{"formula": "orthorhombic perovskite GdRhO3", "xc": "r2SCAN meta-GGA", "hole effective mass along [010] [m₀]": 1.5, "m*_h,a [m₀]": 3.1, "m_h* (∥ c) [m₀]": 4.0}
{"formula": "orthorhombic Rb3Mn2Br4Cl3", "sg": "Immm", "xc": "r2SCAN+U+rVV10", "m_h* (∥ c) [m₀]": 2.8, "hole effective mass along [010] [m₀]": 3.0, "m*_h,a [m₀]": 11}
{"formula": "orthorhombic TlCrO3", "sg": "Pnma", "xc": "r2SCAN+U", "m_h* (∥ c) [m₀]": 2.3, "m*_h,a [m₀]": 3.0, "hole effective mass along [010] [m₀]": 4.8}
{"formula": "monoclinic ZnNiGaO4", "sg": "C2/c", "xc": "r2SCAN+U", "m_h* (9° from c*) [m₀]": 1.0, "m_h* (9° from a) [m₀]": 2.4, "hole effective mass along [010] [m₀]": 3.0}
{"formula": "rhombohedral KAtF2", "sg": "R-3m", "xc": "r2SCAN meta-GGA", "in-plane (ab) hole effective mass [m₀]": 1.2, "m_h* (∥ c) [m₀]": 30}
{"formula": "PtCrSnO6", "sg": "P42nm", "xc": "r2SCAN meta-GGA", "in-plane (ab) hole effective mass [m₀]": 2.1, "m_h* (∥ c) [m₀]": 2.7}
{"formula": "AgScUSe4", "sg": "Imma", "xc": "r2SCAN+rVV10", "hole effective mass along [010] [m₀]": 0.81, "m_h* (∥ c) [m₀]": 3.7, "m*_h,a [m₀]": 7.2}
{"formula": "CaMn4Si5O15", "sg": "P-1", "xc": "r2SCAN+U", "m_h* (3° from a) [m₀]": 5.0, "m_h* (11° from b) [m₀]": 28}
{"formula": "orthorhombic CeGd2TaO7", "sg": "Cmcm", "xc": "r2SCAN+U", "m*_h,a [m₀]": 16}
{"formula": "monoclinic BiBr3", "sg": "C2/m", "xc": "r2SCAN+rVV10", "hole effective mass m_h* at 5° to the [101] axis [m₀]": 1.3, "hole effective mass along [010] [m₀]": 2.7, "hole effective mass m_h* at 2° to the [10−1] axis [m₀]": 3.1}
{"formula": "Tl3BiNp2S6", "sg": "C2/m", "xc": "r2SCAN+rVV10", "m_h* (3° from a) [m₀]": 2.3}
{"formula": "monoclinic U2V2O11", "sg": "P21/c", "xc": "r2SCAN meta-GGA", "hole effective mass along [010] [m₀]": 4.6, "effective mass of holes at 5° to the c-axis [m₀]": 9.1, "m_h at 5° to the (100) plane normal [m₀]": 27}